Si• dangling bond, back-bonded to O, O and Ge, near the SiO2/Ge(001) interface, 1.1 Å into the amorphous SiO2 from interface 2, total charge +1, reaction: Si-H → bare Si + H in a nearby bond | HSE06 (remark: one path at one site in one model; this method missed its lab check) | energy of the final state relative to the neutral passivated site alone and a hole at the valence edge of Ge: 2.25 eV